Simulation summary

| Compound | Space group | System | Functional | Remark | Isotropic ¹⁷O hyperfine coupling a [MHz] | Axial ¹⁷O hyperfine coupling b (A∥ = a + 2b) [MHz] |
|---|---|---|---|---|---|---|
| alpha-quartz SiO<sub>2</sub> | P3<sub>2</sub>21 | Al–F defect pair (AlSi–FO), charge +1, spin 1/2, about C1 symmetry, nucleus: O with 1 Si at 1.63 Å and 1 Al at 1.70 Å, 2.62 Å from the atom with the most spin | r2SCAN on HSE06 geometries | HSE06, which gave the structure, may spread the hole too far; in a test radical the isotropic part was over 25% off the all-electron value | -30.3 | -44.0 |
| monoclinic HfO<sub>2</sub> | - | substitutional Fe on the Hf site (FeHf), charge +2, spin 3, about C1 symmetry, nucleus: O with 1 Fe at 1.85 Å and 2 Hf at 2.10 Å, 1.85 Å from the atom with the most spin | r2SCAN on HSE06 geometries | a lower, rearranged state exists; in a test radical the isotropic part was over 25% off the all-electron value | -3.16 | 2.46 |